Formula & Case & Method & Remark & Result \\
\hline
the reaction SiH2Cl2* → SiH2Cl* + Cl* on Ni/Si-terminated NiSi(111) precovered with 2.6 PF3 per nm² & 1.16 nm² cell & optB88-vdW//rev-vdW-DF2 & the same calculation in rev-vdW-DF2 missed its lab check on clean surfaces' barriers; the saddle is mainly another motion than the bond's breaking & activation barrier from the adsorbed reactant 0.64 eV; reverse activation barrier from the separately adsorbed products 2.06 eV; energy of the transition state relative to the gas-phase reactant 0.15 eV \\
AlH3(N(CH3)3) adsorbed on Al/Ni-terminated NiAl(110) precovered with 2.4 dmap per nm² & 1.64 nm² cell, dmap: 1-dimethylamino-2-propoxide & optB88-vdW//rev-vdW-DF2 & the same calculation in rev-vdW-DF2 missed its lab check on clean surfaces; the layer has a lower arrangement that the search missed & adsorption energy (negative if bound) -1.78 eV \\